Sc₃Ca₂S₆ in C2/m, monoclinic
functional: DFT-PBEsol
remark: without LO-TO splitting
highest zone-center phonon: 339 cm⁻¹